Task: estimate the r2SCAN+rVV10 with HSE06 band edges result for F on I's site in Re6Se7I4 (R3c) (site 18b at 0.07 0.4 0.95, in equilibrium with the phases into which the crystal would decompose).
Answer: formation energy (E$_{F}$ = E$_{g}$/2) 0.68 eV